Relaxed structures from a DFT study of Ge on Ga's site at the perfect basal screw dislocation in GaN (P63mc)

They can include metastable forms and reference structures, such as a clean host or a free molecule. Learned potentials proposed many of the starting structures, and made any amorphous part.

The defect in the dipole's cell (Ga287GeN288, charge +1), relaxed in r2SCAN:
576
Lattice="16.6421 -15.5336 1.5917 16.5744 15.5336 -1.592 0 0 12.7345" pbc="T T T"
N 23.269 7.448 -0.684
Ga 10.366 8.081 -0.626
N 12.207 7.451 -0.475
Ga 21.428 8.097 -0.515
N 21.437 10.046 -0.495
Ga 12.211 10.666 -0.488
N 21.432 4.876 -0.404
Ga 12.22 5.499 -0.417
N 17.739 7.458 -0.408
Ga 15.898 8.091 -0.399
N 15.901 10.042 -0.402
Ga 17.74 10.68 -0.397
N 15.906 4.865 -0.314
Ga 17.739 5.509 -0.324
N 17.735 12.631 -0.322
Ga 15.898 13.264 -0.297
N 12.205 2.263 -0.184
Ga 21.396 2.926 -0.241
N 17.726 2.274 -0.137
Ga 15.892 2.915 -0.146
N 15.928 -0.318 0.136
Ga 17.755 0.328 0.112
N 21.447 -0.319 0.203
Ga 12.24 0.319 0.18
N 3.859 2.275 0.209
Ga 29.749 2.922 0.221
N 17.768 -2.903 0.324
Ga 15.928 -2.267 0.299
Ga 23.251 0.34 0.28
N 26.057 2.261 0.282
N 12.245 -2.918 0.39
Ga 21.459 -2.274 0.42
N 10.43 -0.323 0.378
Ga 10.413 -2.265 0.532
N 23.298 -2.894 0.629
Ga 7.61 2.904 0.562
N 7.612 4.854 0.612
Ga 26.041 5.493 0.646
N 10.404 -5.501 0.653
Ga 23.307 -4.852 0.656
N 27.013 -5.497 0.94
Ga 6.701 -4.846 0.939
Ga 24.2 8.091 0.885
N 6.692 -2.893 0.965
N 24.222 4.853 0.986
Ga 9.443 5.489 0.965
N 9.431 7.444 0.951
Ga 27.022 -2.277 1.061
Ga 24.19 2.918 1.053
N 20.502 7.462 1.091
Ga 13.135 8.085 1.124
N 13.139 10.036 1.109
Ga 20.505 10.682 1.114
N 28.855 -2.915 1.202
Ga 4.855 -2.269 1.175
N 27.032 -0.322 1.21
N 9.393 2.249 1.244
N 13.147 4.86 1.199
Ga 20.497 5.516 1.188
N 14.976 7.454 1.192
Ga 18.66 8.096 1.177
N 18.665 10.046 1.186
Ga 14.977 10.673 1.192
Ga 6.645 0.352 1.318
N 18.665 4.872 1.274
Ga 14.982 5.503 1.265
N 14.976 12.625 1.278
Ga 18.66 13.268 1.278
N 4.838 -0.319 1.391
Ga 28.847 0.312 1.412
N 20.469 2.274 1.386
Ga 13.135 2.912 1.398
Ga 18.642 2.922 1.434
N 32.533 -0.317 1.454
Ga 1.15 0.327 1.48
N 14.969 2.271 1.461
N 14.989 -13.263 1.72
N 18.685 -0.316 1.729
Ga 14.999 0.322 1.71
Ga 20.506 0.337 1.745
Ga 18.68 -12.611 1.753
N 13.176 -0.323 1.787
N 28.81 2.26 1.783
Ga 4.794 2.927 1.841
N 18.696 -10.662 1.913
Ga 15.022 -10.026 1.923
N 15.008 -2.909 1.907
Ga 18.69 -2.267 1.908
N 13.177 -10.672 1.988
Ga 20.535 -10.021 2
N 15.006 -8.08 1.992
Ga 18.694 -7.438 2.009
N 18.696 -5.488 1.999
Ga 15.009 -4.857 1.993
N 20.529 -2.901 2.012
Ga 13.17 -2.27 1.955
N 24.298 -0.31 2.017
Ga 9.445 0.321 1.96
N 6.589 2.243 2.026
Ga 26.999 2.915 1.96
N 20.533 -8.072 2.096
Ga 13.169 -7.445 2.062
N 13.17 -5.501 2.074
Ga 20.537 -4.856 2.073
N 9.468 -8.101 2.228
N 9.464 -2.905 2.166
Ga 24.247 -2.262 2.23
N 26.999 4.85 2.178
Ga 6.663 5.489 2.193
Ga 24.235 -7.45 2.302
N 24.242 -5.493 2.27
Ga 9.472 -4.851 2.258
N 7.636 -5.494 2.509
Ga 26.08 -4.861 2.519
Ga 7.641 -2.253 2.546
N 23.27 7.445 2.497
N 26.071 -2.906 2.61
N 10.388 4.851 2.597
Ga 23.265 5.498 2.594
Ga 10.366 8.08 2.557
N 12.207 7.45 2.709
Ga 21.429 8.096 2.668
N 21.437 10.046 2.689
Ga 12.211 10.664 2.696
N 3.923 -2.901 2.766
Ga 29.782 -2.277 2.822
N 7.687 -0.311 2.758
Ga 26.053 0.305 2.821
N 23.199 2.245 2.751
Ga 10.378 2.908 2.833
N 21.43 4.877 2.778
Ga 12.22 5.499 2.767
N 17.739 7.458 2.776
Ga 15.898 8.09 2.785
N 15.902 10.041 2.781
Ga 17.74 10.68 2.787
Ga 21.395 2.928 2.939
N 15.905 4.865 2.87
Ga 17.739 5.509 2.86
N 17.736 12.631 2.861
Ga 15.899 13.263 2.886
N 2.077 -0.315 3.046
N 29.782 -0.324 2.985
Ga 3.902 0.34 3.031
N 12.205 2.263 3
N 17.724 2.274 3.047
Ga 15.891 2.915 3.038
Ga 31.61 0.319 3.065
N 17.753 -13.26 3.321
Ga 15.926 -12.618 3.333
N 15.928 -0.318 3.32
Ga 17.754 0.328 3.296
N 21.447 -0.319 3.386
Ga 12.24 0.319 3.364
N 3.858 2.275 3.392
Ga 29.748 2.912 3.389
N 15.935 -10.67 3.5
Ga 17.775 -10.024 3.511
N 17.768 -2.903 3.508
Ga 15.928 -2.267 3.483
Ga 23.25 0.345 3.457
N 25.997 2.245 3.519
N 21.462 -10.656 3.593
Ga 12.258 -10.025 3.609
N 17.769 -8.076 3.593
Ga 15.932 -7.44 3.585
N 15.932 -5.492 3.587
Ga 17.771 -4.853 3.582
N 12.245 -2.919 3.573
Ga 21.46 -2.273 3.603
N 10.43 -0.323 3.561
N 12.239 -8.083 3.661
Ga 21.465 -7.443 3.702
N 21.469 -5.489 3.681
Ga 12.244 -4.863 3.672
Ga 10.413 -2.265 3.716
Ga 7.609 2.904 3.746
Ga 10.4 -7.447 3.813
N 10.403 -5.501 3.836
Ga 23.307 -4.851 3.839
N 23.298 -2.892 3.812
N 7.612 4.854 3.795
Ga 26.048 5.496 3.818
N 23.301 -8.09 3.872
N 27.013 -5.499 4.123
Ga 6.701 -4.845 4.123
N 6.691 -2.892 4.148
Ga 9.443 5.489 4.149
N 9.43 7.443 4.135
Ga 24.201 8.091 4.069
Ga 27.023 -2.277 4.243
Ga 24.21 2.907 4.219
N 24.221 4.853 4.168
N 20.502 7.462 4.274
Ga 13.136 8.084 4.308
N 13.139 10.034 4.293
Ga 20.505 10.682 4.297
N 28.855 -2.919 4.386
Ga 4.855 -2.269 4.359
N 27.039 -0.327 4.397
N 9.392 2.249 4.427
N 13.148 4.86 4.382
Ga 14.982 5.502 4.449
Ga 20.498 5.516 4.372
N 14.976 7.453 4.377
Ga 18.661 8.096 4.361
N 18.665 10.046 4.37
Ga 14.978 10.672 4.375
Ga 6.645 0.352 4.502
N 18.665 4.872 4.458
N 14.977 12.624 4.462
Ga 18.66 13.267 4.461
N 4.837 -0.318 4.574
N 32.536 -0.319 4.638
Ga 28.851 0.312 4.594
N 14.969 2.271 4.645
N 20.469 2.274 4.569
Ga 13.135 2.912 4.582
Ga 18.643 2.922 4.617
Ga 1.15 0.327 4.664
N 15 -13.265 4.909
Ga 18.679 -12.612 4.936
N 18.686 -0.316 4.913
Ga 14.999 0.322 4.894
Ga 20.507 0.338 4.928
N 13.175 -0.323 4.971
N 28.806 2.258 4.964
Ga 4.793 2.926 5.024
N 18.696 -10.662 5.096
Ga 15.017 -10.029 5.107
N 15.008 -2.909 5.091
Ga 13.17 -2.27 5.138
Ga 18.69 -2.267 5.092
Ga 9.445 0.321 5.144
Ga 26.984 2.906 5.129
N 13.179 -10.676 5.172
Ga 20.535 -10.021 5.183
N 15.007 -8.081 5.177
Ga 13.17 -7.443 5.247
Ga 18.694 -7.438 5.192
N 18.696 -5.488 5.183
Ga 15.009 -4.856 5.178
N 20.53 -2.901 5.195
N 24.298 -0.312 5.201
N 6.588 2.243 5.209
N 20.533 -8.072 5.279
N 13.17 -5.498 5.259
Ga 20.537 -4.855 5.256
N 9.464 -2.905 5.349
N 9.465 -8.091 5.417
Ga 9.472 -4.853 5.442
Ga 24.248 -2.262 5.413
N 26.995 4.846 5.364
Ga 6.663 5.489 5.377
Ga 24.235 -7.45 5.485
N 24.242 -5.493 5.453
N 7.635 -5.492 5.692
Ga 26.08 -4.863 5.702
Ga 7.641 -2.253 5.73
N 23.269 7.445 5.681
Ga 10.366 8.08 5.74
N 26.071 -2.908 5.792
N 10.388 4.851 5.781
Ga 23.267 5.495 5.771
N 7.687 -0.311 5.941
N 23.198 2.244 5.933
N 12.207 7.45 5.893
Ga 21.43 8.095 5.852
N 21.437 10.046 5.873
Ga 12.213 10.662 5.879
N 3.923 -2.901 5.95
Ga 29.783 -2.278 6.003
Ga 26.053 0.308 5.996
Ga 10.378 2.908 6.017
N 21.43 4.877 5.962
Ga 12.22 5.499 5.95
Ga 17.74 5.509 6.044
N 17.74 7.458 5.96
Ga 15.898 8.09 5.968
N 15.902 10.041 5.965
Ga 17.74 10.68 5.971
N 17.736 12.631 6.045
Ga 21.398 2.929 6.12
N 15.906 4.865 6.054
Ga 15.899 13.263 6.069
N 2.077 -0.316 6.231
N 29.787 -0.326 6.169
Ga 3.902 0.34 6.215
Ga 31.613 0.319 6.247
N 12.205 2.263 6.184
N 17.726 2.275 6.232
Ga 15.892 2.915 6.222
N 17.756 -13.26 6.506
Ga 15.928 -12.619 6.517
N 15.928 -0.318 6.504
Ga 12.24 0.318 6.548
Ga 17.755 0.328 6.479
N 21.448 -0.319 6.57
Ga 23.249 0.351 6.633
N 3.858 2.275 6.577
Ga 29.745 2.911 6.561
N 15.937 -10.67 6.684
Ga 17.775 -10.025 6.694
N 17.768 -2.903 6.692
Ga 15.928 -2.267 6.667
N 10.43 -0.323 6.745
N 25.997 2.244 6.733
N 21.462 -10.657 6.776
Ga 12.254 -10.032 6.788
N 12.239 -8.085 6.844
N 17.77 -8.076 6.777
Ga 15.932 -7.441 6.769
N 15.932 -5.493 6.771
Ga 17.771 -4.853 6.766
N 12.246 -2.917 6.757
Ga 21.46 -2.273 6.786
Ga 21.465 -7.443 6.886
N 21.469 -5.488 6.864
Ga 12.244 -4.862 6.856
Ga 10.413 -2.266 6.9
Ga 7.609 2.904 6.93
Ga 10.4 -7.446 6.995
N 10.404 -5.498 7.02
Ga 23.308 -4.851 7.023
N 23.299 -2.891 6.997
N 7.612 4.854 6.979
Ga 26.048 5.495 6.992
N 23.301 -8.09 7.056
N 27.013 -5.499 7.306
Ga 6.7 -4.844 7.306
N 6.691 -2.892 7.332
Ga 9.443 5.489 7.332
N 9.431 7.444 7.319
Ga 24.201 8.091 7.251
Ga 27.025 -2.283 7.42
Ga 24.21 2.911 7.396
N 24.221 4.856 7.352
Ga 4.855 -2.269 7.542
N 20.503 7.462 7.459
Ga 13.136 8.084 7.492
Ga 18.661 8.096 7.545
N 13.139 10.035 7.477
Ga 20.505 10.682 7.481
N 28.857 -2.92 7.569
N 27.045 -0.331 7.572
N 9.392 2.249 7.611
N 13.148 4.86 7.566
N 18.666 4.872 7.642
Ga 14.982 5.502 7.632
Ga 20.499 5.515 7.555
N 14.976 7.453 7.56
N 18.666 10.046 7.554
Ga 14.978 10.672 7.559
N 14.976 12.625 7.645
Ga 18.66 13.267 7.645
Ga 6.645 0.352 7.685
N 4.838 -0.318 7.758
N 32.536 -0.318 7.823
Ga 1.151 0.327 7.848
Ga 28.856 0.31 7.771
N 14.97 2.271 7.829
N 20.475 2.274 7.754
Ga 13.136 2.912 7.766
Ga 18.647 2.922 7.802
N 14.999 -13.265 8.094
Ga 18.679 -12.612 8.121
N 18.687 -0.316 8.097
Ga 14.999 0.323 8.078
Ga 20.508 0.337 8.112
N 28.808 2.257 8.149
N 13.176 -0.323 8.155
Ga 4.794 2.926 8.208
N 18.696 -10.662 8.28
Ga 15.017 -10.03 8.288
N 15.008 -2.909 8.274
Ga 13.17 -2.27 8.322
Ga 18.69 -2.267 8.275
Ga 9.445 0.321 8.328
Ga 26.994 2.914 8.301
N 13.178 -10.678 8.355
Ga 20.535 -10.021 8.367
N 15.007 -8.082 8.36
Ga 13.17 -7.444 8.427
Ga 18.694 -7.438 8.376
N 13.17 -5.499 8.443
N 18.696 -5.488 8.367
Ga 15.009 -4.857 8.361
Ga 20.537 -4.856 8.44
N 20.53 -2.901 8.379
N 24.306 -0.309 8.392
N 6.589 2.243 8.393
N 20.533 -8.072 8.463
N 9.464 -2.906 8.533
N 26.996 4.849 8.544
N 9.465 -8.091 8.601
N 24.242 -5.493 8.636
Ga 9.472 -4.853 8.625
Ga 24.248 -2.265 8.598
Ga 6.663 5.489 8.56
Ga 24.235 -7.451 8.669
N 7.635 -5.492 8.876
Ga 26.08 -4.864 8.885
Ga 7.641 -2.254 8.914
N 23.27 7.446 8.865
Ga 10.366 8.081 8.924
N 26.072 -2.908 8.973
N 10.388 4.852 8.964
Ga 23.265 5.497 8.952
Ga 21.43 8.096 9.035
N 3.923 -2.901 9.134
N 7.687 -0.311 9.125
N 23.217 2.245 9.127
N 21.432 4.875 9.146
Ga 12.22 5.499 9.134
N 12.207 7.451 9.076
N 17.739 7.458 9.144
N 15.901 10.042 9.149
N 21.437 10.046 9.057
Ga 12.213 10.663 9.063
Ga 29.782 -2.279 9.186
Ga 26.061 0.275 9.166
Ga 10.378 2.908 9.2
N 15.906 4.865 9.238
Ga 17.74 5.509 9.227
Ga 15.898 8.091 9.152
Ga 17.74 10.68 9.154
N 17.736 12.631 9.229
Ga 21.406 2.926 9.304
Ga 15.899 13.263 9.253
N 2.077 -0.316 9.415
N 29.783 -0.321 9.354
Ga 3.903 0.34 9.399
Ga 31.613 0.317 9.432
N 12.204 2.263 9.367
N 17.727 2.274 9.415
Ga 15.893 2.915 9.406
N 17.752 -13.26 9.692
Ga 15.924 -12.62 9.7
N 15.929 -0.318 9.687
Ga 12.24 0.319 9.731
Ga 17.756 0.328 9.663
Ga 29.745 2.918 9.732
N 21.451 -0.319 9.753
Ga 23.254 0.346 9.828
N 3.858 2.275 9.76
N 15.936 -10.672 9.867
Ga 17.775 -10.025 9.877
Ga 17.772 -4.853 9.95
N 12.245 -2.919 9.941
N 17.768 -2.903 9.875
Ga 15.929 -2.267 9.85
N 10.43 -0.323 9.928
N 21.462 -10.656 9.96
Ga 12.255 -10.028 9.965
N 12.24 -8.085 10.027
N 17.769 -8.076 9.961
Ga 15.932 -7.441 9.951
N 15.932 -5.493 9.955
N 21.469 -5.489 10.048
Ga 12.244 -4.863 10.04
Ga 21.46 -2.274 9.97
N 26.028 2.299 9.975
Ga 21.465 -7.443 10.069
Ga 10.413 -2.266 10.083
Ga 7.61 2.904 10.113
N 23.301 -8.089 10.24
Ga 10.4 -7.448 10.178
N 10.403 -5.501 10.205
Ga 23.307 -4.853 10.206
N 23.299 -2.894 10.179
N 7.612 4.854 10.163
Ga 26.04 5.49 10.16
Ga 24.201 8.089 10.436
N 27.013 -5.497 10.491
Ga 6.701 -4.845 10.49
N 6.692 -2.893 10.516
N 24.219 4.862 10.54
Ga 9.443 5.489 10.516
N 9.431 7.444 10.502
Ga 27.022 -2.289 10.605
Ga 24.186 2.919 10.61
N 20.503 7.461 10.642
Ga 4.855 -2.269 10.726
N 13.148 4.86 10.75
Ga 20.499 5.514 10.739
N 14.976 7.454 10.744
Ga 13.135 8.085 10.675
Ga 18.661 8.096 10.728
N 13.139 10.036 10.661
N 18.666 10.046 10.737
Ga 14.977 10.674 10.743
Ga 20.505 10.682 10.664
N 28.856 -2.918 10.753
N 27.035 -0.331 10.751
N 9.392 2.249 10.795
N 18.667 4.871 10.825
Ga 14.982 5.502 10.816
N 14.974 12.627 10.829
Ga 18.66 13.268 10.829
N 4.838 -0.319 10.942
Ga 6.645 0.352 10.869
N 20.477 2.274 10.937
Ga 13.135 2.912 10.949
N 32.536 -0.318 11.007
Ga 1.151 0.327 11.032
Ga 28.844 0.294 10.954
N 14.969 2.271 11.012
Ga 18.647 2.921 10.984
N 14.988 -13.266 11.284
Ga 18.68 -12.612 11.304
N 13.176 -0.323 11.338
N 18.687 -0.316 11.28
Ga 14.999 0.323 11.261
Ga 20.509 0.337 11.295
N 28.755 2.283 11.341
Ga 4.794 2.927 11.392
N 13.179 -10.679 11.535
N 18.696 -10.662 11.464
Ga 15.022 -10.028 11.471
N 15.006 -8.082 11.544
Ga 15.009 -4.857 11.544
N 15.008 -2.909 11.458
Ga 13.17 -2.27 11.505
Ga 18.69 -2.267 11.459
Ga 9.445 0.321 11.511
Ge 26.983 2.906 11.499
Ga 20.535 -10.021 11.55
N 20.533 -8.072 11.646
Ga 13.169 -7.445 11.61
Ga 18.694 -7.438 11.559
N 13.17 -5.501 11.627
N 18.697 -5.488 11.55
Ga 20.537 -4.856 11.623
N 20.53 -2.901 11.562
N 24.296 -0.315 11.573
N 6.589 2.243 11.576
N 9.464 -2.905 11.717
N 27.001 4.792 11.715
Ga 6.663 5.489 11.744
N 9.468 -8.102 11.789
N 24.242 -5.492 11.821
Ga 9.472 -4.852 11.809
Ga 24.244 -2.267 11.782
Ga 24.235 -7.451 11.853
N 7.636 -5.495 12.059
Ga 26.08 -4.862 12.071
Ga 7.641 -2.253 12.097
N 10.388 4.851 12.148
Ga 23.263 5.502 12.139
N 26.072 -2.905 12.16
N 3.923 -2.901 12.317
N 7.687 -0.311 12.309
N 23.207 2.244 12.317
Ga 29.781 -2.275 12.371
Ga 26.051 0.277 12.354
Ga 10.378 2.908 12.384
N 29.777 -0.313 12.531
N 2.077 -0.315 12.598
Ga 3.903 0.34 12.582
Ga 31.61 0.319 12.614
N 17.753 -13.259 12.874
Ga 15.927 -12.616 12.884
N 15.936 -10.669 13.051
N 21.462 -10.656 13.144
Ga 12.275 -10.032 13.148
Ga 17.776 -10.024 13.061
N 17.77 -8.075 13.144
Ga 15.932 -7.44 13.135
N 15.932 -5.493 13.138
Ga 17.772 -4.853 13.133
N 12.234 -8.095 13.21
N 21.468 -5.489 13.232
Ga 12.244 -4.861 13.223
Ga 21.465 -7.443 13.253
N 23.301 -8.089 13.423
Ga 10.399 -7.444 13.361
